Computed values

With MACE-MPA-0 (machine-learned potential), we obtain for Hf<sub>3</sub>ZrN (Pm-3m) an E<sub>f</sub> of -0.73 eV per atom.

Calculations on ordered Hf<sub>0.75</sub>Zr<sub>0.25</sub>O<sub>2</sub> (P1) with r2SCAN yield an E<sub>f</sub> of -3.79 eV per atom.

With HSE06, we obtain for Ba<sub>2</sub>Ga<sub>3</sub>Sn (Pmm2) (remark: doubtful: it includes the strain energy of another functional's geometry) an E<sub>f</sub> of -0.58 eV per atom.

With PBEsol, we obtain for BeCu2Cl4 (I-42m) an E<sub>f</sub> of -0.88 eV per atom.

Calculations on Na3Hg2In3Te8 (P-4) with r2SCAN yield an E<sub>f</sub> of -0.59 eV per atom.

With PBEsol, we obtain for YScNi<sub>2</sub>Al<sub>4</sub> (Amm2) an E<sub>f</sub> of -0.65 eV per atom.

Calculations on RhAl<sub>3</sub>S<sub>6</sub> (R-3) with r²SCAN+D3(BJ) yield an E<sub>f</sub> of -1.10 eV per atom.

With r2SCAN, we obtain for La<sub>3</sub>ScS (Pm-3m) an E<sub>f</sub> of -0.76 eV per atom.